First-principles data

NiCo2RuSi4 [R-3m]; GGA-PBE; heat of formation -0.4 eV per atom